compound, case, theory, remark, result
the aqueous reaction Si(CH3)2(OSiH3)(CH=CH2) + H2O → Si(OH)(CH3)2(CH=CH2) + SiH3(OH), "undissociated molecules at 1 mol/L in pure water, no explicit solvent", DLPNO-CCSD(T)/CBS//B3LYP-D4 plus ωB97M-V/SMD solvation, checked against only a few measurements, ΔG_rxn at 25 °C 10.1 kJ/mol
reaction H2O2 + Si(OH)3(OAs(OH)2) → Si(OH)3(OOH) + As(OH)3 in aqueous solution, "undissociated species, c = 1 mol/L, pure H2O as implicit solvent only", r2SCAN-D4/SMD//B3LYP-D4, checked against only a few measurements, ΔG_rxn at 25 °C 12.2 kJ/mol
SiF3(SiH2PH2) + H2O2 → SiF3(OSiH2PH2) + H2O (in water), "undissociated species, c = 1 mol/L, pure H2O as implicit solvent only", ωB97M-V/C-PCM//B3LYP-D4, checked against only a few measurements, ΔG_rxn at 25 °C -538.8 kJ/mol
the aqueous reaction H3PO4 + In(OH)2(NHInCl2(H2O))(H2O) → P(O)(OH)2(OInCl2(H2O)) + In(OH)2(NH2)(H2O), "undissociated molecules at 1 mol/L in pure water, no explicit solvent", ωB97M-V/C-PCM//B3LYP-D4, checked against only a few measurements, ΔG_rxn at 25 °C -28.6 kJ/mol
SiH(CH3)2(OSiH3) + H3PO4 → P(O)(OH)2(OSiH(CH3)2) + SiH3(OH) in water, "undissociated species, c = 1 mol/L, pure H2O as implicit solvent only", ωB97M-V/C-PCM//B3LYP-D4, checked against only a few measurements, ΔG_rxn at 25 °C 5.6 kJ/mol
SiF3(CH2CH3) + HF → CH3(CH3) + SiF4 (in water), "undissociated species, c = 1 mol/L, pure H2O as implicit solvent only", PBE0-D3(BJ)/SMD//B3LYP-D4, checked against only a few measurements; the continuum hydrates HF too weakly, ΔG_rxn at 25 °C -95.3 kJ/mol
the aqueous reaction HF + SiF3(C(SiH3)3) → SiF4 + SiH3(CH(SiH3)2), "undissociated molecules at 1 mol/L in pure water, no explicit solvent", ωB97M-V/SMD//B3LYP-D4, checked against only a few measurements; the continuum hydrates HF too weakly, ΔG_rxn at 25 °C -94.0 kJ/mol; ΔE_elec of reaction -81.8 kJ/mol
H2O + ZrF3(NH2) → NH3 + ZrF3(OH) (in water), "undissociated species, c = 1 mol/L, pure H2O as implicit solvent only", r2SCAN-D4/SMD//B3LYP-D4, checked against only a few measurements, ΔG_rxn at 25 °C -74.2 kJ/mol
H3PO4 + AlCl2(PH2)(H2O) → P(O)(OH)2(OAlCl2(H2O)) + PH3 in water, "undissociated species, c = 1 mol/L, pure H2O as implicit solvent only", LC-ωPBE-D3(BJ)/SMD//B3LYP-D4, checked against only a few measurements, ΔG_rxn at 25 °C -115.6 kJ/mol
Si(CH3)2(CH2Cl)(OSiH3) + H3PO4 → Si(CH3)2(CH2Cl)(OP(O)(OH)2) + SiH3(OH) in water, "undissociated species, c = 1 mol/L, pure H2O as implicit solvent only", DLPNO-CCSD(T)/CBS//B3LYP-D4 plus ωB97M-V/SMD solvation, checked against only a few measurements, ΔG_rxn at 25 °C 4.8 kJ/mol
CH3C(O)OOH + Ge(GeH3)3(OGeH3) → CH3COOH + Ge(GeH3)2(OGeH3)2 (in water), "undissociated species, c = 1 mol/L, pure H2O as implicit solvent only", LC-ωPBE-D3(BJ)/SMD//B3LYP-D4, checked against only a few measurements, ΔG_rxn at 25 °C -367.7 kJ/mol
aqueous reaction CH3C(O)OOH + H16GeO2Si9 (SMILES O[Si]1(O)[SiH]2[SiH2][SiH]3[SiH2][SiH]([SiH2]2)[SiH2][GeH]1[SiH2]3) → CH3COOH + H16GeO3Si9 (SMILES O[Si]1(O)[O][GeH]2[SiH2][SiH]3[SiH2][SiH]([SiH2][SiH]1[SiH2]3)[SiH2]2), "undissociated species, c = 1 mol/L, pure H2O as implicit solvent only", PBE0-D3(BJ)/SMD//B3LYP-D4, checked against only a few measurements, ΔG_rxn at 25 °C -425.8 kJ/mol
Si(OH)3(SiH2CH3) + HF → SiH3(CH3) + SiF(OH)3 (in water), "undissociated species, c = 1 mol/L, pure H2O as implicit solvent only", LC-ωPBE-D3(BJ)/SMD//B3LYP-D4, checked against only a few measurements; the continuum hydrates HF too weakly, ΔG_rxn at 25 °C -151.9 kJ/mol
HF + GeF3(NH2) → NH3 + GeF4 (in water), "undissociated species, c = 1 mol/L, pure H2O as implicit solvent only", ωB97M-V/C-PCM//B3LYP-D4, checked against only a few measurements, ΔG_rxn at 25 °C 1.7 kJ/mol
H2O2 + Si(OH)3(SbH2) → H2O + Si(OH)3(OSbH2) (in water), "undissociated species, c = 1 mol/L, pure H2O as implicit solvent only", PBE0-D3(BJ)/SMD//B3LYP-D4, checked against only a few measurements, ΔG_rxn at 25 °C -412.6 kJ/mol
S(O)2(OH)(OOH) + SiH(OH)2(SiH3) → H2SO4 + SiH(OH)2(OSiH3) (in water), "undissociated species, c = 1 mol/L, pure H2O as implicit solvent only", r2SCAN-D4/SMD//B3LYP-D4, checked against only a few measurements, ΔG_rxn at 25 °C -553.9 kJ/mol
Br2 + GeH2(SiH3)2 → SiH3Br + GeH2Br(SiH3) (in water), "undissociated species, c = 1 mol/L, pure H2O as implicit solvent only", ωB97M-V/SMD//B3LYP-D4, checked against only a few measurements, ΔG_rxn at 25 °C -256.5 kJ/mol; ΔE_elec of reaction -256.3 kJ/mol
reaction HF + Si(OH)3(CH2Si(OH)3) → Si(OH)3(CH3) + SiF(OH)3 in aqueous solution, "undissociated species, c = 1 mol/L, pure H2O as implicit solvent only", DLPNO-CCSD(T)/CBS//B3LYP-D4 plus ωB97M-V/SMD solvation, checked against only a few measurements; the continuum hydrates HF too weakly, ΔG_rxn at 25 °C -129.5 kJ/mol